DFT results

amorphous indium gallium oxide with an atomic In:Ga ratio of 2:1, In atom (bonded to 6 O at 2.12 to 2.40 Å), defect-free, quenched sample 8
functional: r²SCAN
remark: such values missed their lab check, which had only other elements; a learned potential made the glass
nuclear quadrupole interaction constant C_Q(¹¹⁵In): 141 MHz
ηQ: 0.87

amorphous indium zinc oxide with an atomic In:Zn ratio of 2:1, In atom (bonded to 6 O at 2.12 to 2.37 Å), defect-free, quenched sample 4
functional: HSE06 on r²SCAN geometries
remark: such values missed their lab check, which had only other elements; a learned potential made the glass
nuclear quadrupole interaction constant C_Q(¹¹⁵In): 241 MHz

amorphous indium zinc oxide with an atomic In:Zn ratio of 5:1, In atom (bonded to 5 O at 2.10 to 2.17 Å), defect-free, quenched sample 6
functional: r²SCAN
remark: such values missed their lab check, which had only other elements; a learned potential made the glass
nuclear quadrupole interaction constant C_Q(¹¹⁵In): 283 MHz
ηQ: 0.45

amorphous indium gallium oxide with an atomic In:Ga ratio of 3:1, In atom (bonded to 6 O; 3.28 Å from the defect) at interstitial H (charge -1; as a hydroxyl; nearest metals Ga at 2.3 Å, Ga at 2.4 Å, In at 2.8 Å, In at 3.0 Å and In at 3.1 Å)
functional: r²SCAN
remark: such values missed their lab check, which had only other elements; a learned potential made the glass; it may ionize in a larger cell; metals trap two of the electrons, and in HSE06 such forms are almost never as stable as charge +1
nuclear quadrupole interaction constant C_Q(¹¹⁵In): -222 MHz
ηQ: 0.87